Calculated properties

beta-Ga$_{2}$O$_{3}$ (C2/m), Cr$_\text{Ga}$ defect, ground-state configuration in each charge state | DFT-HSE06 (remark: the supercell may bias an open shell's anisotropy; its two charges lie on unlike sites or axes; not checked against measurements) | thermodynamic transition level ε(+2/+1) relative to the valence band maximum at a hydrostatic volumetric strain of -1.5% 0.835 eV | thermodynamic transition level ε(+2/+1) relative to the valence band maximum at a hydrostatic volumetric strain of +1.5% 0.964 eV | (+2/+1) charge transition level above the VBM at -2% biaxial strain in the (001) plane 0.790 eV | (+2/+1) charge transition level above the VBM at +2% biaxial strain in the (001) plane 0.947 eV | (+2/+1) charge transition level above the VBM at -1% strain under uniaxial stress along [100] 0.875 eV | (+2/+1) charge transition level above the VBM at +1% strain under uniaxial stress along [100] 0.924 eV